First-principles data

According to r2SCAN+rVV10, Er6CoTe2 (Amm2) (remark: 4f levels left out) has a computed bandgap of 0.00 eV. According to HSE06, a N–Ti defect pair (N_{i}–Ti_{Si}) in 4H-SiC (remark: Ti_Si–N_i can rearrange into a lower defect; another spin is within 0.1 eV) has a total magnetisation (charge state +1) of 0 Bohr magnetons. At the r2SCAN with HSE06 band edges level, a vacant Ga site (VGa) in ScGa3N4 (Cm) (site 2a: 0.5 0 0.49) (remark: further charges may be stable) shows a number of unpaired electrons in the +3 charge state of 0.00, a number of unpaired electrons in the +2 charge state of 1, a number of unpaired electrons in the +1 charge state of 0.00, a number of unpaired electrons in the -1 charge state of 2, a number of unpaired electrons in the -2 charge state of 1 and a number of unpaired electrons in the -3 charge state of 0.00. According to HSE06, a (001) slab of SrCuF4 (I4/mcm) (half a plane of Cu termination above 2 F, from the bulk band edges) has an ionization potential of 9.43 eV. According to r2SCAN, a (0001) slab of CaSiTeO6 (P312) (half a plane of Ca termination above 3 O, from the bulk band edges) has a conduction band minimum below the vacuum level of 0.79 eV. According to HSE06, a (101) slab of BaSi2-type BaGe2 (2 Ge termination above Ba, from the bulk band edges) has a conduction band minimum below the vacuum level of 3.08 eV. According to r2SCAN, a (10-14) slab of Ba3ZnO4 (R-3c) (Ba termination above O) has a surface relaxation Δz of the outer Ba atoms (relative to the slab center, outward positive) of -0.27 Å. According to HSE06, Au on Si's site next to Sn on Si's site in diamond cubic Si (Fd-3m) has a complex binding energy (isolated defects minus complex) for (Au_{Si}-Sn_{Si}) (q = +1) formed from Au_{Si} (q = +1) + Sn_{Si} (q = 0) of 0.41 eV, a complex binding energy (isolated defects minus complex) for (Au_{Si}-Sn_{Si}) (q = 0) formed from Au_{Si} (q = 0) + Sn_{Si} (q = 0) of 0.25 eV and a complex binding energy (isolated defects minus complex) for (Au_{Si}-Sn_{Si}) (q = -1) formed from Au_{Si} (q = -1) + Sn_{Si} (q = 0) of 0.19 eV.